Computed values

According to HSE06//r2SCAN+rVV10, clean AlN(10$\bar{1}$0) (0.93 nm² slab cell) has a VBM of the upper half of the slab vs. vacuum of -6.30 eV and a vacuum-referenced CBM projected on the upper half of the slab of -2.43 eV.
According to r2SCAN+rVV10, the hydroxylated monoclinic HfO$_{2}$($\bar{1}$11) surface bearing 2.3 terminal OH/nm² and 2.3 bridging OH/nm², after 0.8 OH/nm² were substituted by Br (1.31 nm² slab cell) has a VBM of the upper half of the slab vs. vacuum of -6.53 eV and a vacuum-referenced CBM projected on the upper half of the slab of -1.97 eV.
According to r2SCAN+rVV10, Si0.5Ge0.5(100), with OH on each dimer's Si and H on its Ge, on alternate sides of the row, after replacing 2.4 OH per nm² by Cl (1.23 nm² slab cell) (remark: one random arrangement of the alloy; this method missed its lab check on level shifts) has a VBM of the upper half of the slab vs. vacuum of -5.39 eV and a vacuum-referenced CBM projected on the upper half of the slab of -4.02 eV.
According to HSE06//r2SCAN+rVV10, an α-cristobalite SiO$_{2}$(101) slab with 0.6 HF nm⁻² adsorbed on its F-covered face (initially 4.9 F nm⁻²) (1.63 nm² slab cell) (remark: a rebuilt layer, which a real surface needn't reach) has a VBM of the upper half of the slab vs. vacuum of -9.98 eV and a vacuum-referenced CBM projected on the upper half of the slab of -1.84 eV.
At the r2SCAN+rVV10 level, the surface obtained by adsorbing 0.9 HF per nm² on bare a-Al$_{2}$O$_{3}$ (1.11 nm² slab cell) (remark: a rebuilt layer, which a real surface needn't reach; one patch of a glass that a learned potential made) shows a VBM of the upper half of the slab vs. vacuum of -7.44 eV and a vacuum-referenced CBM projected on the upper half of the slab of -3.02 eV.
At the r2SCAN+rVV10 level, HCl-covered MgO(100) (2.8 HCl/nm², initially bare) (1.41 nm² slab cell) (remark: a rebuilt layer, which a real surface needn't reach) shows a VBM of the upper half of the slab vs. vacuum of -7.13 eV and a vacuum-referenced CBM projected on the upper half of the slab of -2.18 eV.
According to r2SCAN+rVV10, β-Si3N4(0001) with 6.0 F and 6.0 NH per nm², after replacing 2.0 N per nm² by 3 F each (1.50 nm² cell) (remark: a rebuilt layer, which a real surface needn't reach) has a VBM of the upper half of the slab vs. vacuum of -6.83 eV and a vacuum-referenced CBM projected on the upper half of the slab of -1.46 eV.
According to r2SCAN+rVV10, Si(100)-(2×1) with mixed OH/H termination (one OH and one H on every dimer, all OH on a common side of the row) in which 3.4 OH/nm² have been swapped for Cl (1.18 nm² slab cell) (remark: this method missed its lab check on level shifts) has a VBM of the upper half of the slab vs. vacuum of -5.88 eV and a vacuum-referenced CBM projected on the upper half of the slab of -4.50 eV.
At the r2SCAN+rVV10 level, the surface formed by adsorbing H atoms on bare amorphous InGaZnO$_{4}$ at an areal density of 5.2 nm⁻² (1.16 nm² slab cell) (remark: a rebuilt layer, which a real surface needn't reach; one patch of a glass that a learned potential made) shows a VBM of the upper half of the slab vs. vacuum of -5.47 eV and a vacuum-referenced CBM projected on the upper half of the slab of -4.28 eV.
According to HSE06//r2SCAN+rVV10, a restructured bare (010)-oriented beta-Ga$_{2}$O$_{3}$ surface after exchanging 5.1 × 10¹⁴ O atoms/cm² for 2 F apiece (1.37 nm² slab cell) (remark: a rebuilt layer, which a real surface needn't reach) has a VBM of the upper half of the slab vs. vacuum of -9.45 eV and a vacuum-referenced CBM projected on the upper half of the slab of -4.04 eV.